crystal	space group	theory	Re εr at 633 nm wavelength	ε″(633 nm)
Sn3Sb2Se6	#147	r2SCAN+rVV10	15	14
Sr2Pd4ZnSn3	P-4m2	DFT (r2SCAN)	-8.3	9.6
Na6TlSb4	#15	r2SCAN+rVV10	4.2	13
ScPt2Ga2	#11	DFT (r2SCAN)	5.8	17
PdHg4	#229	DFT (r2SCAN)	-13	11
Hf3Al	#194	DFT (r2SCAN)	0.53	18
Mg8Pd2Sn	C2/m	DFT (r2SCAN)	-22	20
Ca2RhIrSi2	#72	DFT (r2SCAN)	1.1	13